Computed values

PBE+D3(BJ) predicts that an isolated sheet of InGaSe$_{2}$ (double layer, 180° relative rotation, Se facing a hollow of the other layer) has a theoretical smallest direct gap of 1.066 eV.
HSE06@PBE predicts that an isolated sheet of GaSe (double layer, 180° relative rotation, Se facing a hollow of the other layer) has a theoretical smallest direct gap of 2.210 eV.
TPSS predicts that an isolated sheet of WTe$_{2}$ (180°-twisted bilayer, Te-on-W stacking) has a theoretical smallest direct gap of 1.064 eV.
PBEsol+D4 predicts that an isolated sheet of InGaTe$_{2}$ (bilayer, parallel stacking, Te over Ga) has a theoretical smallest direct gap of 0.990 eV.
LDA predicts that an isolated sheet of InSe (bilayer, 0° twist, Se atop Se) has a theoretical smallest direct gap of 1.109 eV.
HSE06@PBE gives an isolated sheet of SnSe$_{2}$ (bilayer, parallel stacking, Se over Sn) a theoretical smallest direct gap of 1.526 eV.
HSE03 predicts that a sheet of GeSSe has a theoretical smallest direct gap of 1.250 eV.
HSE06 gives a sheet of SnS2 (two layers, turned 180°, S over a deeper S) a theoretical smallest direct gap of 2.504 eV.
PBE gives an isolated sheet of GeSb$_{2}$Te$_{4}$ a theoretical smallest direct gap of 0.552 eV.
PBE predicts that an isolated sheet of PtSSe (bilayer, one layer rotated by 180°, Se directly above Se) has a theoretical smallest direct gap of 1.161 eV.
HSE06 predicts that an isolated sheet of PbBi$_{2}$Te$_{4}$ (bilayer, 0° twist, Te atop Te) has a theoretical smallest direct gap of 1.387 eV.
HSEsol gives an isolated sheet of HfSe$_{2}$ (double layer, 180° relative rotation, Se facing a hollow of the other layer) a theoretical smallest direct gap of 1.610 eV.
HSE06 gives a sheet of In2TeSe a theoretical smallest direct gap of 1.915 eV.
HSE06 gives a sheet of ZrSSe (two layers, parallel, Se over Zr) a theoretical smallest direct gap of 1.913 eV.
HSE06 gives an isolated sheet of GeSc$_{2}$Se$_{2}$Te$_{2}$ a theoretical smallest direct gap of 1.143 eV.
PBE+D3 predicts that an isolated sheet of GaS (double layer, 180° relative rotation, S facing a hollow of the other layer) has a theoretical smallest direct gap of 2.048 eV.
PBE+D3(BJ) gives a sheet of Hf2N2IBr a theoretical smallest direct gap of 2.269 eV.
HSE06 gives an isolated sheet of MoTe$_{2}$ (bilayer, 0° twist, Te atop Te) a theoretical smallest direct gap of 1.632 eV.
HSE06 predicts that a sheet of BiSbSTe2 (two layers, parallel, Te over S) (remark: doubtful) has a theoretical smallest direct gap of 0.786 eV.
LDA (VWN) gives an isolated sheet of Bi$_{2}$SSe$_{2}$ (bilayer, 0° twist, Se atop Se) a theoretical smallest direct gap of 0.712 eV.
LDA gives an isolated sheet of Bi$_{2}$S$_{3}$ (parallel-stacked bilayer with S directly above non-interfacial S) a theoretical smallest direct gap of 0.592 eV.
HSE06 predicts that an isolated sheet of ScBiSe$_{2}$Te (parallel bilayer, Te over a deeper Se site of the adjacent layer) (remark: doubtful: the step to a band edge, which was taken from another method's bands, may not hold here) has a theoretical smallest direct gap of 0.594 eV.
HSE06@PBE gives an isolated sheet of SnSb$_{2}$Te$_{4}$ (bilayer, parallel stacking, Te over Sb) a theoretical smallest direct gap of 0.641 eV.
r2SCAN+rVV10 predicts that an isolated sheet of PbHgTe$_{2}$ (bilayer, parallel stacking, Te over Hg) has a theoretical smallest direct gap of 0.675 eV.